[WC] Ge1 O4 Ti1 (Pmmm, No. 47): CBM effective mass = 0.46 m_e
[r²SCAN] Sc2In2GaN5 (Cm), +3% shear strain between [100] and [010]: CBM effective mass = 0.22 m_e
[PBE] MgS (P63mc), -0.5% uniaxial strain along [1-100]: CBM effective mass = 0.26 m_e
[rev-vdW-DF2] Mg1 O4 Sn1 Zn2 (Cm, No. 8), +4.5% uniaxial strain along [001], other dimensions held: CBM effective mass = 0.24 m_e
[PBE] TiSiO4 (C2), +1.5% biaxial strain in the (100) plane (remark: doubtful): CBM effective mass = 2.16 m_e
[WC] Ge1 O8 Si2 Zr1 (P2/m, No. 10): CBM effective mass = 0.66 m_e
[PBE] ordered CuIn0.5Ga0.5S2 (I-4, No. 82), -1.5% biaxial strain in the (001) plane: CBM effective mass = 0.07 m_e
[GLLB-SC] cotunnite-type barium dihydride: CBM effective mass = 0.62 m_e
[LAK] ScAlO3 (scandium orthoaluminate), 2D sheet: CBM effective mass = 0.74 m_e
[r²SCAN] Cu2ScAlO4 (C2/m), -1% uniaxial strain along [010]: CBM effective mass = 0.69 m_e
[mBJ] O6 P1 Pb1 Sb1 (P312, No. 149), on the lattice of SbPbAsO6: CBM effective mass = 0.47 m_e
[PBE] Ruddlesden-Popper Sr2ZrO4 (I4/mmm, No. 139) (remark: doubtful): CBM effective mass = 0.53 m_e
[GLLB-SC] ordered Ge0.5Si0.5O2 (P2_1/c, No. 14), +2% uniaxial strain along [001]: CBM effective mass = 0.38 m_e
[PBE] B1 In1 N4 Sc2 (I-4m2, No. 119): CBM effective mass = 0.60 m_e
[optB88-vdW] W2Mo2S5Se3, sheet, +3.6% uniaxial strain in its plane, at right angles to a shortest lattice vector, other dimensions held: CBM effective mass = 0.41 m_e
[r²SCAN] Al1 Ga1 In4 P6 (Cm, No. 8): CBM effective mass = 0.13 m_e
[r²SCAN] ordered Sn0.5Si0.5O2 (P2_1/c, No. 14), +2.4% biaxial strain in the (001) plane, other dimensions held: CBM effective mass = 0.29 m_e
[LDA] YAlO3 (yttrium monoaluminate) (Imma, No. 74), -1% biaxial strain in the (001) plane: CBM effective mass = 0.77 m_e
[PBEsol] Hf3ZrO8 (P-4m2), +1.6% biaxial strain in the (100) plane: CBM effective mass = 0.97 m_e
[PBE+D3(BJ)] ordered W0.5Mo0.5Se1.5Te0.5 (P3m1, No. 156), -2.4% biaxial strain in the (0001) plane: CBM effective mass = 0.47 m_e
[vdW-DF-cx] Ga1 La1 O6 Sc2 (R3, No. 146), -3.6% biaxial strain in the (10-10) plane (remark: doubtful): CBM effective mass = 3.04 m_e
[PBE] Pb1 Se1 Te1 Zn1 (R3m, No. 160): CBM effective mass = 0.45 m_e
[optB86b-vdW] Li2HfWS6 (R3) (remark: doubtful): CBM effective mass = 1.21 m_e
[PBE+U] Ge1 Hf2 O6 Pb1 (P4/mmm, No. 123) (remark: doubtful): CBM effective mass = 0.29 m_e